W3NbS3Se5 (space group P3m1, trigonal), phosphorus replacing sulfur (PS) (site 1 of 3), 1 out of 9
functional: rVV10
density of states within about 0.4 eV of the Fermi energy: 0.372 states/eV per atom

Ga2Au3Pd3Sr2 (space group C2/m, monoclinic)
functional: hybrid DFT (HSE06)
density of states within about 0.4 eV of the Fermi energy: 0.332 states/eV per atom

In3CuIr2Mg3 (space group P-62m, hexagonal)
functional: hybrid DFT (HSE06)
density of states within about 0.4 eV of the Fermi energy: 0.332 states/eV per atom

AuNiV2 (space group P4/mmm, tetragonal)
functional: vdW-DF-C09
density of states within about 0.4 eV of the Fermi energy: 1.047 states/eV per atom